{"compound": "Ga5AlP6", "space_group": "P3m1, no. 156", "system": "ε = +1% along [1-100], all other strain components zero", "method": "GGA-PBE", "average nearest-neighbor distance [Å]": 2.388, "shortest P–neighbor distance in the first coordination shell [Å]": 2.385, "maximum first-shell bond length around phosphorus [Å]": 2.399}